Calculated properties

Q: What does PBEsol on r²SCAN+rVV10 geometries give for an unsupported (101) nanosheet comprising 8 cationic layers of orthorhombic Pca21-ZrO2 (top and bottom surfaces each losing 3 O per 37 Å² cell and gaining 2 F per O lost, polar direction c) (remark: not checked against measurements; includes the effect of the field from its faces' net charge; it may have no barrier to the lower form; only metastable)?
A: The area-normalized excess energy ΔE/2A (average of both faces, relative to the crystal and free HF and H2O at 0 K) is -0.829 J m⁻² and the E_form referenced to monoclinic P21/c bulk and free molecular HF and H2O at 0 K is -187.5 meV per cation.

Q: What does PBEsol in Quantum ESPRESSO on r²SCAN+rVV10 geometries give for an unsupported (101) nanosheet comprising 8 cationic layers of orthorhombic Pca21-Hf0.5Zr0.5O2 (polarization along c, alternating Hf/Zr cation planes, biaxially strained by -3%, bare surfaces) (remark: not checked against measurements; includes the effect of the field from its faces' net charge; it may have no barrier to the lower form; only metastable)?
A: The (E_slab − N·E_bulk)/(2A), with E_bulk at the same strain as the slab is 1.893 J m⁻².